At the r²SCAN+rVV10 level, monoclinic (P21/c) HfO2 with Bi on 6.25% of the cation sites and compensating vacancies on 1.56% of the O sites (stress-free, one quasi-random Hf30Bi2O63 cell) (remark: not checked against measurements) shows a total energy difference with respect to the polar Pca2_1 polymorph of -24.3 meV per formula unit.
According to HSE06 on r²SCAN+rVV10 geometries, Ce-substituted Pbca ZrO2 (antipolar orthorhombic), Ce/(all cations) = 6.25% (unstressed, disorder represented by a single Zr30Ce2O64 quasirandom cell) (remark: not checked against measurements) has a total energy difference with respect to the polar Pca2_1 polymorph of -3.3 meV per formula unit.
According to r²SCAN+rVV10, charge-compensated Fe-doped tetragonal ZrO2 (P42/nmc) with Fe on 12.5% of cation sites and vacancies on 3.12% of O sites (unstressed, disorder represented by a single Zr28Fe4O62 quasirandom cell) (remark: this method missed its lab check; the tetragonal cell is distorted, and is tetragonal only on average) has a total energy difference with respect to the polar Pca2_1 polymorph of -27.9 meV per formula unit.
At the r2SCAN meta-GGA level, monoclinic HfO2, space group P21/c, with La on 6.25% and Nb on 6.25% of cation sites (unstressed, disorder represented by a single Hf28La2Nb2O64 quasirandom cell) (remark: not checked against measurements) shows a total energy difference with respect to the polar Pca2_1 polymorph of -39.6 meV per formula unit.
According to r2SCAN meta-GGA, ZrO2, tetragonal, S.G. P42/nmc, cation sites 6.25% La and 6.25% Nb (unstressed, disorder represented by a single Zr28La2Nb2O64 quasirandom cell) (remark: the same calculation in r2SCAN+rVV10 missed its lab check) has a total energy difference with respect to the polar Pca2_1 polymorph of 4.2 meV per formula unit.
At the r2SCAN meta-GGA level, m-ZrO2 (space group P21/c) with substitutional Ga at 3.12% and Sc at 3.12% of cation sites plus charge-compensating vacancies at 1.56% of O sites (unstressed, disorder represented by a single Zr30GaScO63 quasirandom cell) (remark: not checked against measurements) shows a total energy difference with respect to the polar Pca2_1 polymorph of -46.5 meV per formula unit.
According to r²SCAN+rVV10, Ti-substituted Pbca ZrO2 (antipolar orthorhombic), Ti/(all cations) = 25% (unstressed, disorder represented by a single Zr24Ti8O64 quasirandom cell) (remark: not checked against measurements) has a total energy difference with respect to the polar Pca2_1 polymorph of -2.1 meV per formula unit.
At the r2SCAN meta-GGA level, charge-compensated Sc-doped tetragonal Hf0.5Zr0.5O2 (P42/nmc) with Sc on 6.25% of cation sites and vacancies on 1.56% of O sites (unstressed, disorder represented by a single Hf15Zr15Sc2O63 quasirandom cell) (remark: the same calculation in r2SCAN+rVV10 missed its lab check) shows a total energy difference with respect to the polar Pca2_1 polymorph of 37.9 meV per formula unit.
According to HSE06 on r²SCAN+rVV10 geometries, monoclinic (P21/c) ZrO2 with In on 12.5% of the cation sites and compensating vacancies on 3.12% of the O sites (stress-free, one quasi-random Zr28In4O62 cell) (remark: not checked against measurements) has a total energy difference with respect to the polar Pca2_1 polymorph of -61.4 meV per formula unit.
At the r²SCAN+rVV10 level, P42/nmc-phase HfO2 with 25% Zr on the cation sublattice, dopants filling neighbouring cation planes one by one, the planes normal to the c axis of the polar phase (fully relaxed Hf24Zr8O64 supercell) (remark: this method missed its lab check) shows a total energy difference with respect to the polar Pca2_1 polymorph of 67.8 meV per formula unit.
At the r²SCAN+rVV10 level, tetragonal (P42/nmc) ZrO2 with Si on 6.25% of the cation sites, with the dopants filling adjacent cation planes in turn, normal to the polar phase's c axis (stress-free, Zr30Si2O64 cell) (remark: this method missed its lab check) shows a total energy difference with respect to the polar Pca2_1 polymorph of -64.3 meV per formula unit.
At the r2SCAN meta-GGA level, antipolar o-Hf0.5Zr0.5O2 (Pbca) containing 6.25% Y and 6.25% Ga on a cation basis plus compensating V_O on 3.12% of the O sublattice (unstressed, disorder represented by a single Hf14Zr14Y2Ga2O62 quasirandom cell) (remark: not checked against measurements) shows a total energy difference with respect to the polar Pca2_1 polymorph of 5.3 meV per formula unit.
At the HSE06 on r²SCAN+rVV10 geometries level, monoclinic (P21/c) HfO2 with Bi on 12.5% of the cation sites and compensating vacancies on 3.12% of the O sites (stress-free, one quasi-random Hf28Bi4O62 cell) (remark: not checked against measurements) shows a total energy difference with respect to the polar Pca2_1 polymorph of -42.2 meV per formula unit.
At the r²SCAN+rVV10 level, monoclinic (P21/c) ZrO2 with Y on 12.5% of the cation sites and F on 6.25% of the anion sites (stress-free, one quasi-random Zr28Y4O60F4 cell) (remark: not checked against measurements) shows a total energy difference with respect to the polar Pca2_1 polymorph of -26.3 meV per formula unit.
According to DFT-LDA, Sn-substituted Hf0.5Zr0.5O2 (monoclinic, P21/c) with a Sn cation fraction of 6.25% (unstressed, disorder represented by a single Hf15Zr15Sn2O64 quasirandom cell) (remark: not checked against measurements) has a total energy difference with respect to the polar Pca2_1 polymorph of -38.9 meV per formula unit.
According to r2SCAN meta-GGA, antipolar orthorhombic Hf0.5Zr0.5O2 (space group Pbca) with substitutional calcium at 3.12% of cation sites, charge-compensating vacancies at 1.56% of O sites and uncompensated vacancies at another 1.56% of O sites (unstressed, disorder represented by a single Zr16Hf15CaO62 quasirandom cell) (remark: not checked against measurements) has a total energy difference with respect to the polar Pca2_1 polymorph of -11.2 meV per formula unit.
According to HSE06 on r²SCAN+rVV10 geometries, tetragonal (P42/nmc) HfO2 with Al on 3.12% of the cation sites and Ta on 3.12% of the cation sites (stress-free, one quasi-random Hf30AlTaO64 cell) (remark: the same calculation in r2SCAN+rVV10 missed its lab check; the tetragonal cell is distorted, and is tetragonal only on average) has a total energy difference with respect to the polar Pca2_1 polymorph of 47.6 meV per formula unit.
According to DFT (PBEsol), charge-compensated Er-doped tetragonal HfO2 (P42/nmc) with Er on 6.25% of cation sites and vacancies on 1.56% of O sites (unstressed, disorder represented by a single Hf30Er2O63 quasirandom cell) (remark: the same calculation in r2SCAN+rVV10 missed its lab check) has a total energy difference with respect to the polar Pca2_1 polymorph of 38.4 meV per formula unit.
According to DFT-LDA, Ga,Ta co-doped antipolar orthorhombic Pbca HfO2 with 12.5% Ga and 12.5% Ta on the cation sites (unstressed, disorder represented by a single Hf24Ga4Ta4O64 quasirandom cell) (remark: not checked against measurements) has a total energy difference with respect to the polar Pca2_1 polymorph of 3.0 meV per formula unit.
According to r²SCAN+rVV10, Sn-doped t-ZrO2 (P42/nmc, 6.25% Sn on cation sites) (unstressed, disorder represented by a single Zr30Sn2O64 quasirandom cell) (remark: this method missed its lab check) has a total energy difference with respect to the polar Pca2_1 polymorph of 25.2 meV per formula unit.
According to DFT (PBEsol), monoclinic (P21/c) Hf0.5Zr0.5O2 with Sc on 6.25% of the cation sites and F on 3.12% of the anion sites (stress-free, one quasi-random Hf15Zr15Sc2O62F2 cell) (remark: not checked against measurements) has a total energy difference with respect to the polar Pca2_1 polymorph of -54.4 meV per formula unit.
At the r²SCAN+rVV10 level, charge-compensated Ni-doped tetragonal Hf0.5Zr0.5O2 (P42/nmc) with Ni on 9.38% of cation sites and vacancies on 4.69% of O sites (unstressed, disorder represented by a single Zr15Hf14Ni3O61 quasirandom cell) (remark: this method missed its lab check; the tetragonal cell is distorted, and is tetragonal only on average) shows a total energy difference with respect to the polar Pca2_1 polymorph of -18.0 meV per formula unit.
According to DFT-LDA, vacancy-compensated Sb-doped ZrO2 (monoclinic, P21/c) with 6.25% Sb on cation sites and 1.56% vacancies on O sites (unstressed, disorder represented by a single Zr30Sb2O63 quasirandom cell) (remark: not checked against measurements) has a total energy difference with respect to the polar Pca2_1 polymorph of -25.4 meV per formula unit.
According to DFT-LDA, charge-compensated Lu-doped tetragonal HfO2 (P42/nmc) with Lu on 6.25% of cation sites and vacancies on 1.56% of O sites (unstressed, disorder represented by a single Hf30Lu2O63 quasirandom cell) (remark: the same calculation in r2SCAN+rVV10 missed its lab check) has a total energy difference with respect to the polar Pca2_1 polymorph of 31.9 meV per formula unit.
According to r2SCAN meta-GGA, In:HfO2 in the non-polar Pbcn phase, with In on 18.8% of cation sites and compensating V_O on 4.69% of O sites (unstressed, disorder represented by a single Hf26In6O61 quasirandom cell) (remark: not checked against measurements) has a total energy difference with respect to the polar Pca2_1 polymorph of 65.4 meV per formula unit.
According to r2SCAN meta-GGA, Lu,Ta co-doped antipolar orthorhombic Pbca Hf0.5Zr0.5O2 with 12.5% Lu and 12.5% Ta on the cation sites (unstressed, disorder represented by a single Hf12Zr12Lu4Ta4O64 quasirandom cell) (remark: not checked against measurements) has a total energy difference with respect to the polar Pca2_1 polymorph of -12.6 meV per formula unit.
According to HSE06 on r²SCAN+rVV10 geometries, vacancy-compensated Sc-doped HfO2 (monoclinic, P21/c) with 12.5% Sc on cation sites and 3.12% vacancies on O sites (unstressed, disorder represented by a single Hf28Sc4O62 quasirandom cell) (remark: not checked against measurements) has a total energy difference with respect to the polar Pca2_1 polymorph of -67.2 meV per formula unit.
According to r²SCAN+rVV10, tetragonal (P42/nmc) Hf0.5Zr0.5O2 with Sc on 18.8% of the cation sites and compensating vacancies on 4.69% of the O sites (stress-free, one quasi-random Hf13Zr13Sc6O61 cell) (remark: this method missed its lab check; the polar phase is strongly distorted; a more distorted form of the stress-free polar phase is lower; the tetragonal cell is distorted, and is tetragonal only on average; nearer to cubic than to tetragonal) has a total energy difference with respect to the polar Pca2_1 polymorph of -33.6 meV per formula unit.
According to HSE06 on r²SCAN+rVV10 geometries, vacancy-compensated Er-doped Hf0.5Zr0.5O2 (monoclinic, P21/c) with 6.25% Er on cation sites and 1.56% vacancies on O sites (unstressed, disorder represented by a single Hf15Zr15Er2O63 quasirandom cell) (remark: not checked against measurements) has a total energy difference with respect to the polar Pca2_1 polymorph of -59.1 meV per formula unit.
At the DFT-LDA level, Ge-doped t-ZrO2 (P42/nmc, 3.12% Ge on cation sites) (unstressed, disorder represented by a single Zr31GeO64 quasirandom cell) (remark: the same calculation in r2SCAN+rVV10 missed its lab check) shows a total energy difference with respect to the polar Pca2_1 polymorph of -17.9 meV per formula unit.
At the HSE06 on r²SCAN+rVV10 geometries level, tetragonal (P42/nmc) HfO2 with Sn on 12.5% of the cation sites (stress-free, one quasi-random Hf28Sn4O64 cell) (remark: the same calculation in r2SCAN+rVV10 missed its lab check; the tetragonal cell is distorted, and is tetragonal only on average) shows a total energy difference with respect to the polar Pca2_1 polymorph of 49.8 meV per formula unit.
At the DFT-LDA level, tetragonal (P42/nmc) HfO2 with La on 12.5% of the cation sites, Ce on 6.25% of the cation sites and compensating vacancies on 3.12% of the O sites (stress-free, one quasi-random Hf26La4Ce2O62 cell) (remark: the same calculation in r2SCAN+rVV10 missed its lab check; the polar phase is strongly distorted; the tetragonal cell is distorted, and is tetragonal only on average) shows a total energy difference with respect to the polar Pca2_1 polymorph of -12.3 meV per formula unit.